Computed values

formula; symmetry; theory; volume [Å³ per atom]
Rb2K4Mg3Si3Te6Se6; #35; r²SCAN+rVV10; 29.9
SrLaCo2N2; #134; DFT-r2SCAN; 16.6
Ir3Ge7; #229; DFT-PBEsol; 16.3
Zr2FeAl3; #166; DFT-r2SCAN; 17.0